First-principles data

Within r²SCAN-D4//ωB97X-D3(BJ), gaseous W(PF3)⁻ (doublet, anion of: (trifluorophosphine)tungsten) (remark: a ground state's spin is unsure) is found to have an electronic energy difference E(quartet) − E(doublet) of 0.02 eV.
A freestanding 0.71-nm-thick (100)-oriented thin film of CoAl (cobalt aluminide) (space group Pm-3m, No. 221) (5-atomic-layer slab, Al termination on both surfaces, 300 K, current ∥ [010]) was studied in r²SCAN on rescaled PBEsol geometries (remark: not checked against measurements), where its G_ball/W (ΔE_F = -0.2 eV) equals 7.17 G₀/nm, its G_ball/W (ΔE_F = -0.1 eV) equals 6.77 G₀/nm, its G_ball/W (ΔE_F = +0.1 eV) equals 6.97 G₀/nm and its G_ball/W (ΔE_F = +0.2 eV) equals 7.37 G₀/nm.
gaseous GaMe3(NMe3) (name: trimethyl(trimethylamine)gallium) was studied in ωB97X-D3(BJ), where its stockholder (Hirshfeld) charge on Ga equals 0.38 e, its charge per CH3 ligand (Hirshfeld) equals -0.22 e and its Hirshfeld charge on the trimethylamine ligand equals 0.29 e.
Pt on In's site in ZnInGaO4 (space group R3m) was studied in r²SCAN with HSE06 band edges (remark: a further charge may be stable), where its q_max (stable charge states) equals 1 e and its lowest stable charge state equals 0.00 e.
A surface Co atom (bonded to 9 Co, and to 2 C and Ru of the adsorbate; level with the adsorbate-free surface's top heavy atom) beside the adsorbed product of the step Ru(dmbd)(CO)3 → Ru(dmbd)(CO)2* + CO* (dmbd = 2,3-dimethylbutadiene) on adsorbate-free Co (0001) facet (coverage 1.19 × 10¹⁴ cm⁻²) was studied in r²SCAN ΔSCF on r²SCAN+rVV10 geometries (remark: its lab check passed, but had no case like this; the product may have lower forms; about the mean of a spin-split line), where its XPS chemical shift of Co 2p3/2 from the substrate component equals -0.08 eV, its initial-state component of the Co 2p3/2 binding energy shift with respect to the substrate line equals -0.07 eV and its relaxation contribution to the Co 2p3/2 chemical shift with respect to the substrate peak equals -0.01 eV.
An ordered monolayer of the amine C4H11N (R-NH2 → RNH2*, R = butyl) on bare Cu(111) (4.55 molecules per nm², 1 per cell) was studied in r²SCAN+rVV10 on rev-vdW-DF2 geometries (remark: this kind of calculation missed its lab check; such changes were mostly too negative), where its ΔΦ equals -2.90 eV.
Within r²SCAN+rVV10, Cl-adsorbed NiAl(110) (θ = 13.0 Cl/nm², initially adsorbate-free surface) (surface unit cell of 0.92 nm²) (remark: a rebuilt layer, which a real surface needn't reach) is found to have a mean Bader charge before the modification, lifted surface Al bonded to 4 Cl of the added atoms of 1.51 e and an average Bader atomic charge after the modification, for lifted surface Al bonded to 4 of the added Cl of 2.46 e.
O interstitial near the interfaces of HfO2 on SiO2 on Si(001) (0.6 Å into Si from interface 1, upper Si(001)/SiO2 interface, 2 Si bonds at q = 0, 2 Si bonds at q = -2) was studied in HSE06 hybrid DFT (remark: one site in one model; one charge is only metastable; not converged with the cell's size; this method missed its lab check), where its energy of the 0/-1 charge transition level above the valence-band maximum of silicon equals 4.38 eV, its CTL (0/-1) depth below the Si CBM equals -3.25 eV, its ε(0/-1) − E_VBM, a-SiO2 equals 8.33 eV, its depth of the (0/-1) defect level below the conduction band edge of amorphous SiO2 equals -0.86 eV, its ε(0/-1) − E_VBM, a-HfO2 equals 7.58 eV and its depth of the (0/-1) defect level below the conduction band edge of amorphous HfO2 equals -2.02 eV.
The reaction Si-H* + SiMe3(NMe2) → Si-SiMe3* + HNMe2 (ligand exchange on a hydrogen-ended surface) on Si(111), with one H on each top Si atom (surface cell area 1.15 nm²) was studied in ωB97M-V//r²SCAN+rVV10 with a CCSD(T) cluster correction (remark: not checked against measurements), where its ΔE_ads before reaction (negative if bound) equals -0.45 eV, its energy of reaction between isolated reactants and isolated products equals 0.12 eV, its reaction energy to the adsorbed product state, referenced to the separated reactants, before desorption equals -0.26 eV and its energy cost of desorbing the gaseous product from the surface equals 0.38 eV.
Within ωB97M-V//ωB97X-D3(BJ), the gas-phase dissociation ZrCl3(OMe)⁻ → ZrCl2(OMe)⁻ + Cl (remark: not checked against measurements) is found to have a dissociation energy (T = 0 K) of 5.07 eV.
Within rev-vdW-DF2, cleavage of Al(CH3)2ClF* into Al(CH3)ClF* and CH3* on γ-TiAl(110) terminated by Al is found to have a d(Al–C) at the transition state for the bond being cleaved of 2.27 Å, an imaginary frequency of the transition state (magnitude, rigid slab) of 30 cm-1, a net adsorbate charge at the transition state from Bader analysis of -1.12 e and a ZPE(TS) − ZPE(reactant state) of 0.00 eV.
Within B2GP-PLYP-D3(BJ)//ωB97X-D3(BJ), the gas-phase ion-pair formation e⁻ + GeCl(OEt) → GeCl⁻ + OEt⁺ (rearranged) + e⁻ (remark: not checked against measurements) is found to have a 0 K thermochemical threshold energy of 9.04 eV.
The reaction Sn (adatom) + Si (top layer) → Sn (top layer) + Si (adatom) (an adatom's exchange into the top layer) on clean Si(001)-2×1, strained by +3.0% in its plane (2.51 nm² cell) was studied in RPBE//r²SCAN+rVV10 (remark: not checked against measurements), where its reaction energy (negative = exothermic) equals 0.28 eV.
vacant O site near the boundary between non-crystalline Al2O3 and non-crystalline InGa3Zn2O8 (0.8 Å from interface 2 on the amorphous InGa3Zn2O8 side) was studied in r2SCAN meta-GGA (remark: one site in one model; one charge is only metastable; a lower structure may be missing; the same calculation in HSE06 missed its lab check), where its ε(+2/0) − E_VBM, a-InGa3Zn2O8 equals 2.81 eV.
the aqueous cleavage of the Si-O bond of Si(OH)2(O⁻)-OSiH3 (a cluster model of SiO2 in an alkali) by H3PO4 (3 further explicit waters, etchant at 1 mol/L, associative path) was studied in ωB97M-V/C-PCM//B3LYP-D4 (remark: this method missed its lab check; the change with temperature is unreliable), where its per-bond log10 TST rate (rate in s⁻¹) for 1 M etchant at T = 80 °C equals 2.4 and its per-bond log10 TST rate (rate in s⁻¹) for 1 M etchant at T = 160 °C equals 4.1.
Within r2SCAN meta-GGA, NiSi (nickel monosilicide) (space group Pnma, No. 62) (remark: not checked against measurements) is found to have a bulk ballistic conductance per unit area along [010] at 300 K of 0.566 ×10¹⁵ S/m².
Within LAK + defect scattering theory, a F substitutional on Al in IrAl intermetallic (space group Pm-3m, No. 221) (remark: not checked against measurements; may not be converged with the cell's size; spin-orbit coupling would change it) is found to have a residual resistivity per atomic percent in the dilute limit of 15.2 μΩ cm per at.%.
the gas-phase reaction [AlMe2F]2 → 2 AlMe2F was studied in a collision-limit estimate on CCSD(T)//PBE0-D3(BJ) (remark: not checked against measurements), where its upper limit of log10 k∞ (k∞ in s⁻¹) at 200 °C equals 0.2, its upper limit of log10 k∞ (k∞ in s⁻¹) at 300 °C equals 3.7 and its upper limit of log10 k∞ (k∞ in s⁻¹) at 400 °C equals 6.2.
A surface O atom (bonded to Ti, and to Mo of the adsorbate; 1.1 Å above the adsorbate-free surface's top heavy atom) beside the adsorbed product of the step MoO2Cl* → MoO2* + Cl* (earlier: MoO2Cl2 dissociates at its bond to Cl) on bare anatase TiO2(101) (coverage 0.86 per nm²) was studied in PBEsol ΔSCF on r²SCAN+rVV10 geometries (remark: its lab check passed, but had no case like this; the product may have lower forms), where its oxygen 1s ionisation energy referred to the adsorbate-free surface's vacuum level after calibration against a single measured line equals 535.95 eV and its XPS chemical shift of O 1s from the substrate component equals 0.28 eV.
N at the symmetric (11-24)[1-100] tilt GB in Ru (hcp) (boundary loaded with 1.55 solute atoms per nm²) was studied in r2SCAN meta-GGA (remark: this method missed its lab check), where its solute segregation energy from its most stable site in bulk Ru to the most favourable segregation site (negative for exothermic segregation) equals -1.81 eV.
P segregated to the coincidence interface between Mo(001) and TiN(001) (1 solute per 0.79 nm², 8:9 surface unit cell match, twist angle 45°, TiN strain -0.7% and -0.7%) was studied in DFT (PBEsol) (remark: not checked against measurements; an idealized interface, with no sites tried inside the TiN), where its solute binding energy at the most stable site relative to a substitutional site in bulk Mo, negative if bound equals -2.44 eV.
Within r2SCAN meta-GGA, a Ga atom (bonded to 4 O; 3.04 Å from the defect) at interstitial H (charge +1; as a hydroxyl; nearest metals In at 2.5 Å, In at 2.7 Å, Ga at 3.0 Å, In at 3.2 Å and In at 3.3 Å) in amorphous InGaZnO_x (In/Ga/Zn molar ratio 1/4/1) (remark: such values missed their lab check; a learned potential made the glass) is found to have a ⁷¹Ga quadrupole coupling constant (C_Q) of -16.5 MHz and an EFG tensor asymmetry of 0.66.
Measurements on ZrCd (P4/nmm) find a = 3.124, c = 8.75 Å (B11). Within DFT (PBEsol), ZrCd (space group P4/nmm) is found to have a lattice parameter along the a axis of 3.075 Å and a unit-cell parameter c of 8.900 Å.
Within r2SCAN meta-GGA, Al (aluminum) (space group Fm-3m, No. 225) (shear plane (001), shear direction [100], remaining stresses zero) (remark: past the first instability in r2SCAN) is found to have an ε_⊥ (normal to the slip plane) at shear strain γ = 17.5% of 3.7 %, an ε_⊥ (normal to the slip plane) at shear strain γ = 19.2% of 4.5 % and an ε_⊥ (normal to the slip plane) at shear strain γ = 21% of 5.2 %.